Crystal & System & Method & Remark & log₁₀ of the net reaction rate per surface site (s⁻¹) at 150 °C, side reactions ignored & log₁₀ of the net reaction rate per surface site (s⁻¹) at 250 °C, side reactions ignored & log₁₀ of the net reaction rate per surface site (s⁻¹) at 350 °C, side reactions ignored & log₁₀ of the net reaction rate per surface site (s⁻¹) at 450 °C, side reactions ignored \\
\hline
methylated amorphous SiO2 (a model of SiOCH), with 2.8 Si-CH3 and 1.4 OH per nm² & reaction Mo(cht)(CO)3 → Mo(cht)(CO)2* + CO (Mo(cht)(CO)3 = tricarbonyl(cycloheptatriene)molybdenum), 1.45 nm² cell, gas at 10 Pa & transition-state theory on ωB97M-V//r2SCAN+rVV10 & r2SCAN+rVV10 missed its lab check on sticking probabilities; one patch of a glass that a learned potential made; the slab may have a lower form; with estimated vibrations & -11.1 & -9.3 & -8.0 & -7.0 \\